Simulation summary

With HSE, we obtain for Hg2BeTe3 (space group Cmc21, #36) a calculated minimum vertical gap between the valence and conduction bands of 1.22 eV, a calculated Eg (with SOC) of 0.93 eV and a calculated min. direct gap (incl. SOC) of 0.93 eV.
Calculations on MnSbSe2I (space group C2/m, #12) with r²SCAN+rVV10 yield a per-atom electron population of the occupied Mn(3d) states of 5.3, a Mn 3d-band center vs. VBM (occupied states) of -2.97 eV, a per-atom electron population of the occupied Sb(5s) states of 1.9, a Sb 5s-band center vs. VBM (occupied states) of -8.59 eV, a per-atom electron population of the occupied Sb(5p) states of 2.5 and a per-atom electron population of the occupied Se(4p) states of 4.6.
Calculations on NiTcBr6 (space group P-31m, #162) with HSE yield a calculated electronic band gap of 2.5 eV.
With r²SCAN, we obtain for Mg8PtSi2 (space group C2/m, #12) an average atomic basin volume of magnesium from Bader analysis of 7.6 Å³, an average atomic basin volume of platinum from Bader analysis of 57.5 Å³ and an average atomic basin volume of silicon from Bader analysis of 46.9 Å³.
Calculations on PaCuGeO (space group P4/nmm, #129) with r²SCAN yield an electronic density of states N(EF) with SO coupling of 0.20 per eV per atom.
With r²SCAN, we obtain for Zr6InBi2 (space group P-62m, #189) a volume of 24 Å^3/atom.
Calculations on NaMg3AlMo5O20 (space group P-1) with HSE yield a calculated electronic band gap of 5.2 eV.
Calculations on AgIn (space group P-6m2, #187) with r²SCAN yield a (ρλ)_max (worst transport axis) of 11.9 ×10⁻¹⁶ Ω m².
With r²SCAN, we obtain for TiRh2Cu (space group P4/mmm, #123) an imaginary part of the dielectric constant due to interband transitions at 0.5 eV of 41, an imaginary part of the dielectric constant due to interband transitions at 0.75 eV of 33, an imaginary part of the dielectric constant due to interband transitions at 1 eV of 29, an imaginary part of the dielectric constant due to interband transitions at 1.25 eV of 26, an imaginary part of the dielectric constant due to interband transitions at 1.5 eV of 34 and an imaginary part of the dielectric constant due to interband transitions at 2 eV of 45.
Calculations on DyZn3P3 (space group P63/mmc, #194) with r²SCAN yield a mh* (ab plane) of 0.36 m0 and a hole effective mass along [001] of 0.75 m0.
With r²SCAN, we obtain for Ba5Ge2Sb (space group I4/mcm, #140) a size of the Sb NMR quadrupolar coupling CQ of 88.2 MHz and a highest-frequency Sb NQR line of 26.4 MHz.
With r²SCAN with spin–orbit coupling, we obtain for C3H8O6P2Zn (space group P21/c, #14) a valence-band spin splitting of 0.00 meV, a valence-band spin-splitting constant of 0.00 eV Å, a spin splitting ΔCB of 0.00 meV and a spin-splitting coefficient αCB of 0.00 eV Å.